{"formula": "CuCd2GaS4", "sg": "I-42m", "case": "-3.6% biaxial strain in the (100) plane, other dimensions held", "xc": "DFT (PBE)", "energy relative to the unstrained cell [meV/atom]": 26.90, "mean in-plane stress, positive in tension [GPa]": -5.788}
{"formula": "PbSnSTe", "sg": "R3m", "case": "biaxially strained by +2.4% in the (0001) plane", "xc": "PET-OMat-S (machine-learned potential)", "energy relative to the unstrained cell [meV/atom]": 6.111, "mean in-plane stress, positive in tension [GPa]": 1.357}
{"formula": "Pb3Zr2TiO9", "sg": "Amm2", "case": "-1% biaxial strain in the (001) plane", "xc": "SevenNet-l3i5+D3(BJ) (machine-learned potential)", "energy relative to the unstrained cell [meV/atom]": 2.226, "mean in-plane stress, positive in tension [GPa]": -2.544}
{"formula": "VFe2Al", "sg": "Fm-3m", "case": "-3% uniaxial strain along [001]", "xc": "DFT-LDA", "energy relative to the unstrained cell [meV/atom]": 13.52, "uniaxial stress, positive in tension [GPa]": -13.35}